Simulation summary

Compound, System, Theory, Remark, Average bond length of 2-fold coordinated surface F [Å], avg. Bader charge of surface F (CN = 2) [e], Average bond length of 2-fold coordinated surface O [Å], avg. Bader charge of surface O (CN = 2) [e], Average bond length of 4-fold coordinated surface O [Å], avg. Bader charge of surface O (CN = 4) [e]
"a free-standing (100) film of 6 cation layers cut from cubic (fluorite, Fm-3m) CeO2", with 1 HF taken up on each face per 29 Å² cell, r²SCAN+rVV10, not checked against measurements, 2.36, -0.77, 2.10, -1.02, 2.41, -1.21